{"compound": "sphalerite ZnSe", "system": "+2% biaxial strain in the (111) plane", "method": "GW (G₀W₀@LDA)", "calculated band gap [eV]": 1.57, "observed": "unstrained ZnSe (zincblende, F-43m): band gap = 2.82 eV (direct)"}
{"compound": "InGaO3", "space_group": "Cm", "system": "-1.5% uniaxial strain along [010]", "method": "PBE0@PBE", "calculated band gap [eV]": 3.72, "observed": "unstrained InGaO3 (β-Ga2O3 type, C2/m): band gap = 3.3 eV (approximate)"}
{"compound": "bismuth manganese iron oxide (Bi2MnFeO6)", "space_group": "R3", "method": "SCAN", "density of states within about 0.2 eV of the Fermi level [states/eV per atom]": 0.577, "spin polarisation near the Fermi level [%]": -55.38, "largest spin moment on one atom [μB]": 3.790}
{"compound": "niobium vanadium oxide (NbV3O8)", "space_group": "Cm", "method": "r²SCAN", "volume [Å³/atom]": 12.0}
{"compound": "TiPt3Al6 intermetallic", "space_group": "Amm2", "system": "at 5 GPa", "method": "r²SCAN", "density of states within about 0.2 eV of the Fermi level [states/eV per atom]": 0.328, "spin polarisation near the Fermi level [%]": -4.83, "largest spin moment on one atom [μB]": 1.135}
{"compound": "lanthanum lutetium tantalum oxide (LaLuTa2O8)", "space_group": "C2", "method": "MACE-MPA-0+D3(BJ) (machine-learned potential)", "volume [Å³/atom]": 12.7}
{"compound": "ThPt2Si2", "space_group": "I4/mmm", "system": "-1.2% biaxial strain in the (100) plane", "method": "r²SCAN", "volume [Å³/atom]": 17.7}
{"compound": "NbWO5", "space_group": "I4mm", "system": "at 8 GPa", "method": "PBE", "volume [Å³/atom]": 17.6}